First-principles data

Calculations on In on Cd's site in Mg2Cd2TeSe3 (C2) (in the growth that favours it most) with r²SCAN+rVV10 with HSE06 band edges (remark: further charges may be stable) yield an energy of defect formation with the Fermi level at the gap centre of -0.13 eV.
With HSE, we obtain for Te on As's site next to interstitial H in zinc-blende GaAs (F-43m) a binding energy of the complex (Fermi level at the valence band maximum, energy released on pairing) of -0.39 eV, a binding energy of the complex (Fermi level in the middle of the gap, energy released on pairing) of 0.31 eV, a binding energy of the complex (Fermi level at the conduction band minimum, energy released on pairing) of 0.78 eV and a binding energy of the complex (neutral pair from neutral constituents, energy released on pairing) of 1.66 eV.
Calculations on SrSnF4 (P4/nmm) with r²SCAN+rVV10 yield a shortest Sn–F bond length of 2.06 Å and a shortest Sr–F bond length of 2.46 Å.
Calculations on the point defect Cr$_{Sc}$ in rhombohedral Sc$_{3}$InS$_{6}$ (R3, no. 146) (Wyckoff site 3a, (x, y, z) = (0, 0, 0.2), atomic chemical potentials minimizing the defect formation energy) with r²SCAN with HSE06 band edges yield a formation energy in the +3 charge state with the Fermi level at the valence band maximum of 0.47 eV, a formation energy in the +2 charge state with the Fermi level at the valence band maximum of -0.03 eV, a formation energy in the +1 charge state with the Fermi level at the valence band maximum of 0.07 eV, a formation energy in the 0 charge state with the Fermi level at the valence band maximum of 0.31 eV and a formation energy in the -1 charge state with the Fermi level at the valence band maximum of 2.42 eV.
Calculations on the (110) surface of Y3CoO6 (Cmc21) (ending in O over Y) with r²SCAN+U yield an offset of occupied surface levels above the VB edge of 0.15 eV and an azimuthally averaged tensile surface stress of 0.2 N/m.
With r²SCAN+rVV10, we obtain for monoclinic Cu(ClO$_{4}$)$_{2}$·8H$_{2}$O (P2$_{1}$/c, no. 14) an energy above hull (E$_{hull}$) of 46 meV/atom, a cohesion energy of 3.33 eV atom⁻¹ and a density of 2.05 g/cm^3.
With HSE, we obtain for a V$_{In}$-Si$_{Ga}$ pair in monoclinic IGZO (InGaZnO$_{4}$) (P2/m, no. 10) (ordered alloy phase) (remark: Si_Ga–v_In(+1) can rearrange into a lower defect; the host may rearrange around Si_Ga–v_In(+1); Si_Ga–v_In can rearrange into a lower defect) a magnetic moment (q = +1) of 1 Bohr magnetons.
Calculations on trigonal Co$_{2}$SeS$_{3}$ (P$\bar{3}$m1, no. 164) with r²SCAN+rVV10 yield a volume of 16 Å³/atom.
Calculations on a V$_{Ga}$-S$_{N}$ pair in alpha-gallium(III) nitride with r²SCAN (remark: S_N–v_Ga can rearrange into a lower defect) yield a binding energy of the complex (S$_{N}^{+}$ + V$_{Ga}^{0}$ ⇌ (S$_{N}$–V$_{Ga}$)$^{+}$, energy released on pairing) of 1.84 eV, a binding energy of the complex (S$_{N}^{+}$ + V$_{Ga}^{-}$ ⇌ (S$_{N}$–V$_{Ga}$)$^{0}$, energy released on pairing) of 2.19 eV, a binding energy of the complex (S$_{N}^{+}$ + V$_{Ga}^{2-}$ ⇌ (S$_{N}$–V$_{Ga}$)$^{-}$, energy released on pairing) of 2.56 eV and a binding energy of the complex (S$_{N}^{+}$ + V$_{Ga}^{3-}$ ⇌ (S$_{N}$–V$_{Ga}$)$^{2-}$, energy released on pairing) of 2.91 eV.
With r²SCAN+rVV10 with HSE06 band edges, we obtain for the point defect Cu$_{In}$ in ZB indium(III) phosphide (remark: further charges may be stable) a ZPL (h⁺ capture at q = -2) of 0.84 eV, a relaxation energy for hole capture in charge state -2 of 0.08 eV, a luminescence peak if a centre of charge -2 captures a hole radiatively of 0.76 eV and a PL band width W(300 K) for hole capture by the -2 state of 0.15 eV.
With r²SCAN+U, we obtain for the (101) surface of NaCrF6 (Pnma) (ending in F over 2 F and Na2Cr) an outward relaxation of surface F atoms relative to the slab center of 0.15 Å.
Calculations on the neutral point defect V$_{O}$ in perovskite CaMoO$_{3}$ (Wyckoff 8d, x = 0.21, y = 0.55, z = 0.69, oxygen-rich growth) with r²SCAN+U yield a ΔE$_{f}$ of 5.3 eV.
With r²SCAN, we obtain for the (112) surface of Ta2AuAl (I4/mmm) (ending in Ta2AuAl over Ta2AuAl) a surface energy γ of 2.2 J/m2.
With r²SCAN with HSE06 band edges, we obtain for the point defect V$_{O}$ in monoclinic K$_{3}$Cd$_{2}$SbO$_{6}$ (C2/m, no. 12) (on the 4i (0.27, 0, 0.69) site) (remark: further charges may be stable) a number of unpaired electrons in the +2 charge state of 0.00, a number of unpaired electrons in the +1 charge state of 1 and a number of unpaired electrons in the 0 charge state of 0.00.
With r²SCAN, we obtain for the (001) surface of orthorhombic silver selenate (Ag$_{2}$SeO$_{4}$) (Fddd, no. 70) (terminated by 2 O, with Ag$_{2}$Se beneath) a surface energy γ of 0.3 J/m2.
Calculations on a (100)-oriented wurtz-stannite AgCd$_{2}$GaS$_{4}$ surface (AgGaS$_{2}$-terminated, with S beneath, from the bulk band edges) with HSE yield a CBM depth below vacuum of 4.4 eV.
With r²SCAN with HSE06 band edges, we obtain for the point defect V$_{O}$ in orthorhombic Y$_{3}$TaO$_{7}$ (Cmcm, no. 63) (16h position, fractional coordinates 0.2, 0.38, 0.53) (remark: The perfect crystal gains by a distortion that a defect or a carrier set off in another calculation, so it is probably unstable at 0 K, and these numbers are for the undistorted form) a ZPL (h⁺ capture at q = 0) of 3.81 eV, a relaxation energy for hole capture in charge state 0 of 1.16 eV, an average phonon energy for hole capture in charge state 0 of 53 meV, a lower bound on the HR factor for hole capture at charge 0 of 21.7, a classical nonradiative hole-trapping barrier (defect charge 0 before capture) of 1.52 eV and a luminescence peak if a centre of charge 0 captures a hole radiatively of 2.66 eV.
With r²SCAN with HSE06 band edges, we obtain for the point defect Al$_{Mg}$ in orthorhombic Mg$_{2}$InSbN$_{4}$ (Pmn2$_{1}$, no. 31) a (+/0) thermodynamic transition level above the valence band edge of 2.21 eV and a donor ionization energy (+/0) of 0.03 eV.
Calculations on the (101) surface of ScNiRu (Imma) (ending in Ni over Sc) with r²SCAN yield an electron work function of 3.4 eV.
Calculations on Cl on O's site in AgPtO2 (P2/m) (site 2n at 0.41 0.5 0.77) with HSE (remark: further charges may be stable) yield a (+/-) thermodynamic transition level above the valence band edge of 1.61 eV and a (+/-) thermodynamic transition level below the conduction band edge of 0.05 eV.
With r²SCAN+U, we obtain for a (110)-oriented tetragonal K$_{2}$NaNiF$_{6}$ surface (I4/mmm, no. 139) (terminated by half a plane of K, with F beneath, from the bulk band edges) an ionisation energy of 5.5 eV.
With r²SCAN with HSE06 band edges, we obtain for N on O's site in La3Ga5SnO14 (P321) (site 6g at 0.08 0.23 0.76) (remark: By its imaginary polar vibration the perfect crystal would distort at 0 K, and these numbers are for the undistorted form) a (3+/2+) thermodynamic transition level above the valence band edge of 1.03 eV, a (3+/2+) thermodynamic transition level below the conduction band edge of 4.15 eV, an acceptor ionization energy (0/-) of 2.31 eV and a (0/-) thermodynamic transition level below the conduction band edge of 2.86 eV.
Calculations on a (110)-oriented monoclinic KAu(SO$_{4}$)$_{2}$ surface (C2/c, no. 15) (K-terminated, with 2 O beneath) with r²SCAN yield a surface energy γ of 0.2 J/m2.
Calculations on a (01$\bar{1}$2)-oriented rhombohedral Zr$_{3}$Ru$_{4}$In surface (R$\bar{3}$m, no. 166) (terminated by 2 Ru, with 2 Zr beneath) with r²SCAN yield an electron work function of 3.8 eV.